First-principles data

Q: What does WC give for Ga6Al2P7As (P3m1) ((0001) biaxial strain, ε = +0.75%)?
A: The hole effective mass mh* harmonically averaged over directions is 0.303 m_e.